crystal, case, theory, remark, Hf 4f7/2 core-level shift with respect to the substrate line [eV], initial-state contribution to the Hf 4f7/2 core-level shift relative to the substrate peak [eV], final-state (screening) contribution to the Hf 4f7/2 binding energy shift from the substrate line [eV]
fluorinated (001) surface of monoclinic HfO₂ with a bridging F coverage of 7.6 nm⁻², "surface Hf atom (bonded to 4 O and 2 F, and to F of the adsorbate; 1.1 Å below the adsorbate-free surface's top heavy atom; one of 2 alike) beside reacted SiF4 (split into F3Si (on Hf and O) and F (on Hf)), coverage 0.95 per nm²", r²SCAN ΔSCF on r²SCAN+rVV10 geometries, "its lab check passed, but had no case like this; one of several forms of this termination; the surface is metastable, as it has a lower form; other products may be lower; less sure for a transition metal in a compound", 0.26, -0.09, 0.35